compound & case & method & remark & result \\
\hline
regular Ge-Ge bond with an added N atom near the GeO$_{2}$/Ge(001) interface & 1.1 Å into the Ge from interface 1 & HISS & one site in one model; a metastable level in HSE06; the defect moves or rebonds away from this site; includes a wider rearrangement of the stack; the same calculation in HSE06 missed its lab check & transition level above valence band of Ge (+1/0) 0.47 eV \\
Ge–H bond oxidation in GeH$_{2}$(GeH$_{3}$)-H (Ge cluster model) by aqueous ClO⁻ & 3 further explicit waters, etchant at 1 mol/L, one-step oxidation & LC-ωPBE-D3(BJ)/SMD//B3LYP-D4 & this method missed its lab check & Gibbs energy of the reactant complex relative to the separated reactants (25 °C) 31.1 kJ/mol; Gibbs energy of the transition state relative to the separated reactants (Ge-O forms, H-O forms, Ge-H breaks and O-Cl breaks, 25 °C) 158.6 kJ/mol; Gibbs energy of the product complex relative to the separated reactants (25 °C) -313.1 kJ/mol \\
a-GaZnO (Ga:Zn = 1:1) & Ga atom (bonded to 4 O; 3.82 Å from the defect) at an O vacancy holding one H (charge +1; as H on metal; the missing O was bonded to 2 Ga and 1 Zn; nearest metals Ga at 1.8 Å, Zn at 2.1 Å, Ga at 2.8 Å, Zn at 2.9 Å and Ga at 3.2 Å) & HSE06 on r2SCAN geometries & such values missed their lab check; a learned potential made the glass & quadrupole coupling C_Q of ⁷¹Ga -13.6 MHz \\
HF-dosed m-WO$_{3}$(001), initially clean, at an uptake of 2.8 HF nm⁻² & 1.08 nm² cell & r2SCAN+rVV10 & - & mean Bader charge before the modification (surface W bonded to 1 F of the added atoms) 3.12 e; mean Bader charge after the modification (surface W bonded to 1 F of the added atoms) 3.22 e; mean length of the intact back bonds to O before the modification (surface W bonded to 1 F of the added atoms) 1.903 Å; mean length of the intact back bonds to O after the modification (surface W bonded to 1 F of the added atoms) 1.905 Å \\
a-GaZnO (Ga:Zn = 5:1) & Ga atom (bonded to 5 O; 3.90 Å from the defect) at interstitial H (charge +1; as a hydroxyl; nearest metals Ga at 2.4 Å, Ga at 2.5 Å, Ga at 2.9 Å, Ga at 3.1 Å and Zn at 3.3 Å) & HSE06 on r2SCAN geometries & such values missed their lab check; a learned potential made the glass; the sign means little, as η is near 1 & quadrupole coupling C_Q of ⁷¹Ga 20.5 MHz \\
an O vacancy near the interface of SiO2 on Si(111) & 3.3 Å into the amorphous SiO2 from interface 1, at a site bonded to 2 Si & HSE06 & one site in one model & net spin moment (charge state 0) 0.00 μB; shortest distance across the vacancy, Si-Si (charge state 0) 2.38 Å \\
reaction IrCp(CO)2* → IrCp(CO)* + CO* on Ir(211) precovered with 7.7 NH per nm² & 1.82 nm² cell & RPBE//rev-vdW-DF2 & - & activation barrier from the adsorbed reactant 0.74 eV; energy of the transition state relative to the gas-phase reactant 0.56 eV; energy of the transition state less that on the clean surface, both relative to the gas 3.17 eV \\
a-HfO$_{2}$/a-In$_{3}$GaZn$_{2}$O$_{8}$ stack & In atom (bonded to 5 O at 2.05 to 2.32 Å and 1 H at 2.13 Å; bonded to the added H; 3.3 Å into the amorphous In3GaZn2O8 from the interface) at an O vacancy with added 2 H (charge +2; 1.3 Å into the amorphous In3GaZn2O8 from the interface) in a stack & PBEsol ΔSCF on HSE06 geometries & atoms' shifts narrowly missed their lab check; one small model of the interface & core-level In 3d binding-energy shift (relative to the mean line inside the amorphous In3GaZn2O8 without the defect) 0.48 eV; initial-state part of the In 3d shift (relative to the mean line inside the amorphous In3GaZn2O8 without the defect) 0.54 eV; final-state (screening) part of the In 3d shift (relative to the mean line inside the amorphous In3GaZn2O8 without the defect) -0.06 eV \\